Crystal	Space group	System	Method	Remark	Result
intermetallic Ru$_3$Ag$_2$Co$_2$	C2/m	-	r2SCAN	-	computed band gap 0.00 eV
Al3VO7	R3m	-	r2SCAN	-	volume 10.9 Å³ per atom
hafnium zirconium boride (HfZrB$_4$)	P6/mmm	-	OFR2	-	volume 10.0 Å³ per atom
intermetallic Co$_7$Ni$_2$	P$\bar{3}$1m	-	PBEsol	-	computed band gap 0.00 eV
TiSiC$_2$	P6$_3$mc	on the lattice of HfSiC2	GW (G0W0@PBEsol)	-	computed smallest direct gap 1.743 eV
barium osmium iron oxide (BaOsFeO$_6$)	P$\bar{3}$1m	-	HSE06	-	computed band gap 0.00 eV
YInF6	R-3	-	LDA	doubtful: it relaxed to a cell whose proportions differ from the given one's by over 8%	hole mass (harmonic mean over directions) 2.557 m_e; shear modulus (Hill average) 17.69 GPa; Young's modulus (Hill average) 47.70 GPa; elastic constant C11 64.44 GPa; elastic constant C12 37.54 GPa
intermetallic PdNiCuSn	Pmmm	+1.2% shear strain between [001] and [010]	HSE06	-	lowest optical phonon at the zone centre (negative if imaginary) 115.7 cm⁻¹